Simulation summary

crystal; case; functional; remark; s contribution to the local spin moment in the PAW sphere [electrons]; p component of the local spin magnetization in the PAW sphere [electrons]; d contribution to the atomic spin moment inside the PAW sphere [electrons]
InGaZnO4 quenched into the amorphous state at 3 K ps⁻¹; "Ga atom (neighbours O at 1.79, 1.84, 1.89 and 1.95 Å; H at 2.09 Å; nearest metal Ga at 2.90 Å; 2.09 Å from the defect) at interstitial H (charge 0; as H on metal; nearest metals Zn at 1.8 Å, Ga at 2.1 Å, Ga at 2.4 Å, Ga at 2.6 Å and Ga at 3.3 Å)"; r²SCAN; "a learned potential made the glass; the structure isn't a minimum in HSE06; this form is never the stable one in HSE06"; -0.006; -0.006; 0.006